Q: What does PET-OMAD-S (machine-learned potential) give for In3Ga2BP6 (space group P3m1) (remark: without LO-TO splitting)?
A: The top zone-centre optical mode is 697 cm-1.

Q: What does PET-MAD-S 1.6 (machine-learned potential) give for Cd2HgS2Se (space group Imm2) (remark: without LO-TO splitting)?
A: The top zone-centre optical mode is 275 cm-1.

Q: What does PET-OMAD-S (machine-learned potential) give for Ti3MoC4 (space group I4/mmm) (remark: without LO-TO splitting)?
A: The top zone-centre optical mode is 645 cm-1.

Q: What does PET-OMAD-S (machine-learned potential) give for Cs2InH5 (space group P4/mmm) (remark: without LO-TO splitting)?
A: The top zone-centre optical mode is 1331 cm-1.

Task: estimate the DFT (PBEsol) result for Na3Nb2S11 (space group C2/c) (remark: without LO-TO splitting).
Answer: top zone-centre optical mode 516 cm-1

Q: What does CHGNet 0.3.0+D3(BJ) (machine-learned potential) give for a two-dimensional crystal of diindium monoxide (remark: without LO-TO splitting)?
A: The top zone-centre optical mode is 150 cm-1.

Task: estimate the DFT (PBEsol) result for ReMo3O12 (space group Im-3m) (remark: without LO-TO splitting).
Answer: top zone-centre optical mode 959 cm-1

Q: What does DFT (PBEsol) give for Cs3RbF4 (space group Im-3m) (remark: without LO-TO splitting)?
A: The top zone-centre optical mode is 147 cm-1.

Task: estimate the r2SCAN+D3(BJ) result for C5H8N4O4 (space group Cc) (at 2 GPa) (remark: without LO-TO splitting).
Answer: top zone-centre optical mode 3570 cm-1

Task: estimate the HSE06 hybrid DFT result for BaAgCuPb2 (space group P4/nmm) (remark: without LO-TO splitting).
Answer: top zone-centre optical mode 143 cm-1

Task: estimate the DFT (PBEsol) result for TaCu (space group R-3m) (remark: without LO-TO splitting).
Answer: top zone-centre optical mode 209 cm-1

Task: estimate the SevenNet-0 (machine-learned potential) result for Sc2OsAg (space group P4/mmm) (remark: without LO-TO splitting).
Answer: top zone-centre optical mode 258 cm-1

Task: estimate the SevenNet-0 (machine-learned potential) result for ZrNbNi2Ge2 (space group Pmn21) (remark: without LO-TO splitting).
Answer: top zone-centre optical mode 244 cm-1

Q: What does MACE-MPA-0 (machine-learned potential) give for Ca2Y3ScO8 (space group Cm) (remark: without LO-TO splitting)?
A: The top zone-centre optical mode is 601 cm-1.

Task: estimate the PET-OMat-S (machine-learned potential) result for beta-uranium disilicide (remark: without LO-TO splitting).
Answer: top zone-centre optical mode 456 cm-1

Q: What does HSE06 hybrid DFT give for Ti4NiAg (space group P4/mmm) (remark: without LO-TO splitting)?
A: The top zone-centre optical mode is 328 cm-1.